DFT results

r²SCAN+rVV10 gives Al incorporated on the Ge sublattice (Al$_{\mathrm{Ge}}$) in Ge$_4$Se$_3$S in P$\bar{1}$, #2 (ordered alloy, 2i site coordinated by 1 S and 2 Se, mean distance 2.53 Å) an unpaired electron count at charge +1 of 0.0, an unpaired electron count at charge 0 of 1, an unpaired electron count at charge -1 of 0.0 and a μ_Al in the PAW sphere at defect charge state q = 0 of 0.15 μB.
HSE06 ΔSCF on r²SCAN+rVV10 geometries predicts that an O atom (bonded to C and Si, and to Si of the surface; O-C 1.44 Å, O-Si 1.92 Å, O-surface Si 1.75 Å) of intact adsorbed Si(nPr)(OMe)3 on dried amorphous SiO2, with strained, exposed Si and 1.4 free OH per nm² (coverage 0.69 per nm²) (remark: not checked against measurements; one small patch, and a learned potential made the glass; the surface is metastable, as it has a lower form) has a core-level O 1s binding-energy shift (relative to O bonded to C and Si in gaseous Si(nPr)(OMe)3) of 1.62 eV.
r²SCAN+rVV10 predicts that Ru(EtCp)2 adsorbed on Mo(110), with half a layer of O in threefold hollows (2×1) (coverage 0.89 per nm², intact) has a slab deformation energy of 0.06 eV, a distortion energy of the adsorbate, E$_{dist}$,ads of 0.10 eV, an E$_{int}$ between the deformed adsorbate and surface of -1.23 eV and an E$_c$^nl contribution to E$_{ads}$ of -0.83 eV.
r²SCAN+rVV10//rev-vdW-DF2 gives the reaction RhF6* → RhF5* + F* on Rh(111) (remark: this method puts whole depositions too far uphill; the energy of spin polarization is rev-vdW-DF2's; the slab's lower magnetic state isn't used) a surface reaction energy ΔE, each adsorbate in its own cell of -1.62 eV.
RPBE//rev-vdW-DF2 gives SiH$_3$CH$_2$CHCH$_2$ adsorbed on the (010) surface of NiSi with mixed Ni/Si termination (lattice parameters b < a < c) (remark: the same calculation in rev-vdW-DF2 missed its lab check) an E$_{ads}$ (negative if bound) of -1.39 eV and a ΔE$_{form}$ with CH$_4$, SiH$_4$ and H$_2$ gases as the energy reference of 1.98 eV.
transition-state theory on rev-vdW-DF2//r²SCAN+rVV10 gives the reaction MoO2Br2 → MoO2Br* + Br* on clean Co(0001) (surface cell area 0.84 nm², p = 10 Pa) (remark: this method missed its lab check on sticking probabilities; the adsorbed molecule has a nearly broken bond; the product can fall back, so it assumes a further step that takes 1 s) a log10 of the net rate per site in s⁻¹ at 150 °C, ignoring competing reactions of 3.2, a log10 of the net rate per site in s⁻¹ at 250 °C, ignoring competing reactions of 2.5, a log10 of the net rate per site in s⁻¹ at 350 °C, ignoring competing reactions of 2.1 and a log10 of the net rate per site in s⁻¹ at 450 °C, ignoring competing reactions of 1.7.
r²SCAN predicts that an O atom (bonded to 2 In and 2 Ga at 1.97 to 2.28 Å) in amorphous In-Ga-O with In:Ga = 1:2 (quenched sample no. 1, free of defects) (remark: such values missed their lab check; a learned potential made the glass) has a ¹⁷O C_Q of 1.50 MHz and an electric-field-gradient (EFG) asymmetry η of 0.14.
r²SCAN-D4//ωB97X-D3(BJ) gives the gas-phase oxidative addition RhCl(CO)2 + N2H4 → Rh(NH2)2Cl(CO)2 (remark: the same calculation in ωB97M-V missed its lab check on activation energies; spin-contaminated) an enthalpy of activation at 298 K (singlet pathway, from separated reactants) of 11.7 kJ/mol.
r²SCAN gives Hf$_{0.5}$Zr$_{0.5}$O$_2$, polar orthorhombic phase (Pca21) ((111) epitaxial film, -3% biaxial strain, alloy modeled by one Hf$_{16}$Zr$_{16}$O$_{64}$ SQS) (remark: not checked against measurements) a unit-cell parameter a of 5.193 Å, a lattice constant b of 5.002 Å and a lattice constant c of 5.033 Å.
r²SCAN on r²SCAN+rVV10 geometries gives a free-standing θ-Al$_2$O$_3$(001) slab (C2/m) with 6 cation layers (2×1 slab with H$_2$O adsorbed on both sides, 3 per 34 Å² on each, indexed to a 11.8 × 2.9 × 5.6 Å cell) (remark: not checked against measurements; some molecules are loosely bound and turn easily; sensitive to the arrangement of H) a magnitude of the vacuum-level step across the film of 0.48 eV.
r²SCAN+rVV10 predicts that the reaction Mo(C6H6)2 → C12H11Mo* + H* (by C-H scission) on clean Ru(0001) (A = 1.01 nm² per cell) (remark: this method missed its lab check on barriers; crowded by its periodic images; the adsorbed molecule has a nearly broken bond) has a barrier height measured from the adsorbed state of 1.10 eV.
ωB97M-V//ωB97X-D3(BJ) predicts that the fragmentation of gaseous BF(NH$_3$)⁺ to B(NH$_3$)⁺ and a neutral F atom (remark: not checked against measurements) has a dissociation energy D_0 of 5.94 eV.
PBE0-D3(BJ) predicts that the gas-phase reaction Sb(OH)3 → Sb(OH)2 + OH has a Sb-O bond length to the leaving ligand in the reactant of 1.962 Å, a Wiberg-Mayer bond order to the leaving group (total) of 0.75, a relaxed force constant (1/compliance constant) of the scissile bond of 315 N/m, a sum of Bader atomic charges over the leaving ligand in the reactant of -0.65 e and a vertical electronic dissociation energy (unrelaxed fragments) of 382 kJ/mol.
transition-state theory on r²SCAN+rVV10 predicts that bis(cyclopentadienyl)ruthenium adsorbed on TiN(111), with a full layer of O in the places of the next N, and H on one O in three (0.93 nm² cell, gas at 10 Pa) (remark: not checked against measurements) has a log10(equilibrium coverage) of the molecularly adsorbed species at 250 °C, as a fraction of sites and with reactions neglected of -4.3.
HSE06 on r²SCAN geometries gives an O atom (bonded to 1 In and 2 Ga; 3.64 Å from the defect) at interstitial H (charge -1; as a hydroxyl; nearest metals Ga at 2.3 Å, Zn at 2.3 Å, In at 2.6 Å, Ga at 2.8 Å and Ga at 3.0 Å) in In-Ga-Zn oxide (amorphous, 1:2:1 metal atomic ratio) (remark: such values missed their lab check; a learned potential made the glass; it may ionize in a larger cell; metals trap two of the electrons, and in HSE06 such forms are almost never as stable as charge +1) a ¹⁷O C_Q of 4.06 MHz.
r²SCAN gives amorphous Si$_4$O$_5$N$_2$ with one added Ru atom (charge state +3, averaged over the lowest-energy site in each cell) (remark: this method missed its lab check; a learned potential made the glass) a minimum interatomic distance to Ru of 1.91 Å.
r²SCAN+rVV10 predicts that rs-MgO (16-f.u. supercell, 4 Mg replaced with Be) (single quasirandom P1 structure, (001) thin film at a biaxial misfit strain of +1%, pseudocubic lattice parameters a ≤ b) (remark: this method missed its lab check; r2SCAN+rVV10 missed a lab check of how strain shifts anatase's soft mode) has a frequency of the soft mode polarized along a of 393 1/cm, a soft TO mode frequency for E ∥ b of 396 1/cm, a soft-mode frequency along the c axis of 434 1/cm, a fraction of the a-axis ionic permittivity due to the soft mode of 0.13, a soft-mode fraction of the ionic dielectric tensor component ε$_{ion}$,bb of 0.10 and a fractional soft-mode contribution to ε$_{ion}$ along c of 0.06.
r²SCAN+rVV10 predicts that an adatom of Pt on free-standing monolayer h-BN (remark: not checked against measurements) has an E^f[D^0] with fcc Pt as the Pt reservoir of 4.40 eV.
DD-r²SCAN gives the P-H pair (P$_{\mathrm{Si}}$–H$_{\mathrm{i}}$) in β-Si$_3$N$_4$ (charge-state-specific ground-state geometry) (remark: the pair may not be bound; not checked against measurements) a (2+/0) transition level above the valence band of 2.87 eV, a pressure coefficient of ε(+2/0) − E$_V$ of 9 meV/GPa and a pressure derivative of the (+2/0) level depth below the conduction-band minimum of 5 meV/GPa.
LAK on r²SCAN geometries gives a Zn atom (bonded to 4 O at 1.87 to 2.03 Å) in InGaZnO$_4$ (amorphous, quench rate = 270 K/ps) (quenched sample no. 1, free of defects) (remark: such values missed their lab check; a learned potential made the glass) a ⁶⁷Zn quadrupole coupling C_Q (eQV_zz/h) of 22.3 MHz.
scalar-relativistic Hartree-Fock gives an isolated pair of neutral Be and Cd atoms (lowest electronic state found, relative to the separate atoms) (remark: not checked against measurements) an interaction energy at a separation of 0.4 Å of 777.3 eV, an interaction energy at a separation of 0.45 Å of 567.6 eV, an interaction energy at a separation of 0.5 Å of 427.1 eV, an interaction energy at a separation of 0.6 Å of 257.3 eV, an interaction energy at a separation of 0.7 Å of 158.9 eV and an interaction energy at a separation of 0.8 Å of 97.29 eV.
CCSD(T)//PBE0-D3(BJ) gives the gas-phase reaction As(NMe2)2 → As(NMe2) + NMe2 (remark: not checked against measurements; a ground state's spin is unsure) a bond strength as the dissociation enthalpy at T = 298 K of 233.2 kJ/mol.
optB88-vdW//rev-vdW-DF2 gives the reaction Cu(P(CH3)3)(acac)* + H* → Cu(P(CH3)3)* + Hacac* on Cu(111) (Hacac: acetylacetone (enol), acac: acetylacetonate) (remark: the same calculation in rev-vdW-DF2 missed its lab check; the path may rise further; only an estimate, as no saddle converged) an activation energy E$_a$ (reference: reactants adsorbed separately) of 0.95 eV.
LDA predicts that Pca2₁ ZrO$_2$ with 6.25% Te on the cation sites (fully relaxed, single Zr$_{30}$Te$_2$O$_{64}$ SQS) (remark: not checked against measurements) has an arithmetic mean of the Voigt and Reuss bulk moduli of 218 GPa and a G$_{VRH}$ of 106 GPa.